First-principles data

Within r2SCAN+U, tetragonal LiUF5 [I41/a] is found to have a nearest-neighbour bond length d(Li–F) of 1.89 Å and a nearest-neighbour bond length d(U–F) of 2.24 Å.
monoclinic Li3OsO4 [P2/c] was studied in r2SCAN, where its nearest-neighbour bond length d(Os–O) equals 1.90 Å and its nearest-neighbour bond length d(Li–O) equals 2.03 Å.
Within r2SCAN, trigonal KNa3(SeO3)2 [P-3] is found to have a nearest-neighbour bond length d(Se–O) of 1.70 Å, a nearest-neighbour bond length d(Na–O) of 2.34 Å and a nearest-neighbour bond length d(K–O) of 2.78 Å.
monoclinic Cs2Sr2PuO6 [C2/m] was studied in r2SCAN, where its nearest-neighbour bond length d(Pu–O) equals 2.08 Å, its nearest-neighbour bond length d(Sr–O) equals 2.50 Å and its nearest-neighbour bond length d(Cs–O) equals 3.02 Å.
orthorhombic Zn4In [Cmcm] was studied in r2SCAN, where its smallest zinc–zinc separation d_min equals 2.60 Å and its nearest-neighbour bond length d(Zn–In) equals 2.86 Å.
orthorhombic Ca2ScGaS5 [Cmc21] was studied in r2SCAN, where its nearest-neighbour bond length d(Ga–S) equals 2.21 Å, its nearest-neighbour bond length d(Sc–S) equals 2.48 Å and its nearest-neighbour bond length d(Ca–S) equals 2.83 Å.
Within r2SCAN, triclinic PbAuO2 [P-1] is found to have a nearest-neighbour bond length d(Au–O) of 2.01 Å and a nearest-neighbour bond length d(Pb–O) of 2.28 Å.
Within r2SCAN+rVV10, rhombohedral Rb3Er3PaS8 [R-3m] is found to have a nearest-neighbour bond length d(Er–S) of 2.72 Å, a nearest-neighbour bond length d(Pa–S) of 2.74 Å and a nearest-neighbour bond length d(Rb–S) of 3.32 Å.